compound & method & remark & thermochemical threshold at 0 K [eV] \\
\hline
electron ionization of gaseous Ir(SiH3)(CO)3 with neutral loss of Ir(SiH3)(CO)2 to leave CO⁺ and 2 free electrons & r2SCAN-D4//ωB97X-D3(BJ) & not checked against measurements & 15.74 \\